MgLa14Bi (#123), neutral La vacancy (V_La) (site 5 of 5), supercell of 32 atoms by AM05 => mean density of states in a window of roughly ±0.4 eV centred on EF 1.470 states/eV per atom
Hf2Ge (#140), Cu incorporated on the Ge sublattice (Cu_Ge), site fraction 1/8 by HSE06 => mean density of states in a window of roughly ±0.4 eV centred on EF 0.454 states/eV per atom